Calculated properties

We ran DFT (PBE) on the (100) surface of Sr2HfZrO6 (I4/m) (8.7 Å film) and found that its average nearest-neighbor distance ⟨d_NN⟩ is 2.127 angstrom, its extent of the slab's atomic coordinates along the surface normal is 7.745 angstrom and its shortest interatomic distance d_min is 1.931 angstrom.

When a sheet of GeSb2SeTe3 (R3m) (1 layer) is calculated with rev-vdW-DF2, the average nearest-neighbor distance ⟨d_NN⟩ is 2.947 angstrom, the distance between the outermost atomic planes is 10.87 angstrom and the lattice constant a is 4.180 angstrom.

When a (111)-oriented gamma-FeSi2 surface (thickness t = 6.2 Å) is calculated with DFT (PBE), the average nearest-neighbor distance ⟨d_NN⟩ is 2.287 angstrom, the extent of the slab's atomic coordinates along the surface normal is 4.344 angstrom and the shortest interatomic distance d_min is 2.280 angstrom.

We ran DFT (PBEsol) on the (110) surface of scandium indium nitride (ScInN2) (P4/mmm) (thickness t = 6.8 Å) and found that its average nearest-neighbor distance ⟨d_NN⟩ is 2.224 angstrom, its extent of the slab's atomic coordinates along the surface normal is 4.623 angstrom and its shortest interatomic distance d_min is 2.167 angstrom.

We ran DFT (PBE) on the (11-20) surface of aluminum gallium nitride (AlGaN2) (P3m1) (thickness t = 6.3 Å) and found that its average nearest-neighbor distance ⟨d_NN⟩ is 1.857 angstrom, its extent of the slab's atomic coordinates along the surface normal is 4.901 angstrom and its shortest interatomic distance d_min is 1.785 angstrom.

When the (110) surface of tantalum titanium carbide (TaTiC2) (P4/mmm) (thickness t = 6.6 Å) is calculated with DFT (PBEsol), the average nearest-neighbor distance ⟨d_NN⟩ is 2.129 angstrom, the extent of the slab's atomic coordinates along the surface normal is 4.489 angstrom and the shortest interatomic distance d_min is 2.070 angstrom.

We ran DFT (PBEsol) on the (010) surface of Ge4S2SeTe (Cm) (9.9 Å film) and found that its average nearest-neighbor distance ⟨d_NN⟩ is 2.481 angstrom, its extent of the slab's atomic coordinates along the surface normal is 8.218 angstrom and its shortest interatomic distance d_min is 2.274 angstrom.

We ran DFT (PBE) on a (010)-oriented PtNiGeSi surface (P21/m) (thickness t = 3.6 Å) and found that its average nearest-neighbor distance ⟨d_NN⟩ is 2.293 angstrom, its extent of the slab's atomic coordinates along the surface normal is 3.202 angstrom and its shortest interatomic distance d_min is 2.212 angstrom.

We ran DFT (PBE) on a (010)-oriented Na2Bi2S3Te surface (Cm) (thickness t = 10.4 Å) and found that its average nearest-neighbor distance ⟨d_NN⟩ is 2.712 angstrom, its extent of the slab's atomic coordinates along the surface normal is 8.934 angstrom and its shortest interatomic distance d_min is 2.532 angstrom.

When the (010) surface of titanium selenide (TiSe) (Pnma) (thickness t = 3.4 Å) is calculated with DFT (PBEsol), the average nearest-neighbor distance ⟨d_NN⟩ is 2.540 angstrom, the extent of the slab's atomic coordinates along the surface normal is 2.454 angstrom and the shortest interatomic distance d_min is 2.540 angstrom.

We ran DFT (PBE) on a (110)-oriented GeSiO4 surface (C2221) (thickness t = 10.1 Å) and found that its average nearest-neighbor distance ⟨d_NN⟩ is 1.678 angstrom, its extent of the slab's atomic coordinates along the surface normal is 6.935 angstrom and its shortest interatomic distance d_min is 1.641 angstrom.

We ran DFT (PBE) on a (11-20)-oriented InAlPSb surface (P3m1) (thickness t = 4.3 Å) and found that its average nearest-neighbor distance ⟨d_NN⟩ is 2.462 angstrom, its extent of the slab's atomic coordinates along the surface normal is 3.273 angstrom and its shortest interatomic distance d_min is 2.321 angstrom.